Calculated properties

## alpha-cristobalite SiO2 (101) surface carrying 4.9 × 10¹⁴ single silanols/cm², band of the Hf-O stretch of OH bonded to Hf (mixed with the bend of OH bonded to Hf; the 3rd highest in wavenumber of 3 such; 2 modes per cell) at the reacting site before the step Hf-O-H* + AlMe3 → Hf-O-AlMe2* + CH4 (earlier: HfCl4 binds at O-H and loses Cl as HCl, then H2O replaces the grafted group's Cl with OH, releasing HCl (three times)), cell area 1.6 nm²
r2SCAN+rVV10 results
remark: such values missed their lab check in r2SCAN+rVV10
intensity-weighted mean harmonic frequency: 546 cm^-1
harmonic freq. (deuterated, H → D): 496 cm^-1

## 4H-silicon carbide [#186], N-C pair (N_C–C_Si), 4H polytype, charge 0, Cs symmetry, local vibrational mode: the 3rd highest of 3, mostly of atoms other than the defect's C and N, in a phonon gap
r²SCAN results
remark: its lab check passed, but had no case like this
harm. freq.: 708 cm^-1

## α-gallium nitride, Be-Mn pair (Be_i–Mn_Ga), charge +1, Cs symmetry, local vibrational mode: the 3rd highest of 7, mostly of atoms other than the defect's Be, in a phonon gap
PBEsol at r2SCAN's lattice results
remark: its lab check passed, but had no case like this
harm. freq.: 490 cm^-1

## adsorbate-free Ru(0001), band of the rock of CH3 bonded to three Ru (the higher in wavenumber of 2 such; one mode per cell) at the reacting site after the step InMe3 → InMe2* + Me*, cell area 1.0 nm²
r2SCAN+rVV10 results
remark: such values missed their lab check in r2SCAN+rVV10; the product may have lower forms
harm. freq.: 468 cm^-1
harmonic freq. (deuterated, H → D): 354 cm^-1

## β-Si3N4(0001) with surface densities of 6.0 nm⁻² for NH2 and 6.0 nm⁻² for NH, band of the N-H stretch of weakly hydrogen-bonded NH bonded to two Si (one mode per cell) at the reacting site before the step N-H* + Ru(EtCp)(dmpd) → N-Ru(EtCp)* + Hdmpd (dmpd = 2,4-dimethylpentadienyl), cell area 1.5 nm²
r2SCAN+rVV10 results
remark: such values missed their lab check in r2SCAN+rVV10
harm. freq.: 3395 cm^-1
harmonic freq. (deuterated, H → D): 2480 cm^-1

## amorphous InGaZnO4 with 6.9 OH per nm², band of the antisymmetric C-H stretch of CH3 bonded to C (6 modes per cell) at the reacting site before the step O-H* + O-SiH2(NHtBu)* → (O)2SiH2* + tBuNH2 (earlier: SiH2(NHtBu)2 binds at O-H and loses NHtBu as tBuNH2), 1.2 nm² cell
GGA-PBEsol results
remark: such values missed their lab check in r2SCAN+rVV10; one small patch, and a learned potential made the glass
intensity-weighted mean harmonic frequency: 3023 cm^-1

## adsorbate-free Al(111), band of the rock of CH3 bonded to Al (2 modes per cell) at the reacting site after the step SiMe3* → SiMe2* + Me* (earlier: SiMe3(NMe2) dissociates at its bond to NMe2), cell area 1.1 nm²
r2SCAN+rVV10 results
remark: such values missed their lab check in r2SCAN+rVV10; the product may have lower forms
intensity-weighted mean harmonic frequency: 650 cm^-1
harmonic freq. (deuterated, H → D): 511 cm^-1

## hydroxylated monoclinic HfO2(-111) slab carrying 2.3 bridging and 2.3 terminal OH groups per square nanometer, band of the bend of OH bonded to two Hf (mixed with the Hf-O stretch of OH bonded to Hf; the 5th highest in wavenumber of 7 such; one mode per cell) at the reacting site before the step O-H* + O-Hf(OH)3* → (O)2Hf(OH)2* + H2O (earlier: HfCl4 binds at O-H and loses Cl as HCl, then H2O replaces the grafted group's Cl with OH, releasing HCl (three times)), cell area 1.3 nm²
GGA-PBEsol results
remark: such values missed their lab check in r2SCAN+rVV10
harm. freq.: 687 cm^-1

## Si(110) surface with all other sites capped by H, band of the Si-Cl stretch of Cl bonded to Si (mixed with the motion of the slab's own bonds; one mode per cell) at the reacting site after the step BCl3(g) → BCl2* + Cl* (at two bonded surface atoms (bare Si and bare Si)), cell area 1.3 nm²
rev-vdW-DF2 results
remark: the product may have lower forms
harm. freq.: 490 cm^-1

## clean p(2×2)-reconstructed Ge(100) surface with asymmetric dimers, band of the antisymmetric deformation of CH3 bonded to N (4 modes per cell) at the reacting site after the step SiMe3(NMe2) → SiMe3* + NMe2*, cell area 1.3 nm²
GGA-PBEsol results
remark: the product may have lower forms
intensity-weighted mean harmonic frequency: 1401 cm^-1

## zinc telluride (ZnTe) [#216], H-vacancy pair (H_i–V_Te), charge +1, C2v symmetry, local vibrational mode: the 2nd highest of 4 found about its light atoms, a bend or wag of H across its bonds to Zn and Zn
RPBE at r2SCAN's lattice results
harmonic frequency calculated in the 64-atom host supercell with one k-point: 741 cm^-1

## adsorbate-free Ir(111), band of the skeletal bend at CH bonded to two C and Ru (mixed with the bend of CH bonded to two C and Ir; skeletal bend at Ru bonded to five C and three Ir; the higher in wavenumber of 2 such; 2 modes per cell) at the reacting site after the step RuCp2 → Ru(C5H5)* + C5H5*, cell area 1.0 nm²
rev-vdW-DF2 results
remark: such values missed their lab check in r2SCAN+rVV10; the product may have lower forms
intensity-weighted mean harmonic frequency: 802 cm^-1

## fluorinated α-Al2O3(1-102), with 8.2 terminal F and 8.2 bridging F per nm², band of the skeletal bend at Al bonded to three F and three O (mixed with the motion of the slab's own bonds; Al-F stretch of F bonded to three Al; 2 modes per cell), 1.2 nm² cell
rev-vdW-DF2 results
remark: such values missed their lab check in r2SCAN+rVV10; less sure, as it couples to atoms that were held
intensity-weighted mean harmonic frequency: 567 cm^-1

## wurtzite aluminum nitride [#186], vacancy-B pair (V_N–B_Al), charge +2, Cs symmetry, local vibrational mode: the highest of 2
PBEsol at r2SCAN's lattice results
harm. freq.: 977 cm^-1

## adsorbate-free W(110), band of the bend of CH bonded to two C and W (mixed with the C-N stretch of NH bonded to C and two W; the 2nd highest in wavenumber of 7 such; 2 modes per cell) at the reacting site after the step aniline → NHPh* + H* (aniline dissociates at a bond to H), cell area 1.1 nm²
r2SCAN+rVV10 results
remark: such values missed their lab check in r2SCAN+rVV10; the product may have lower forms
intensity-weighted mean harmonic frequency: 1114 cm^-1
harmonic freq. (deuterated, H → D): 952 cm^-1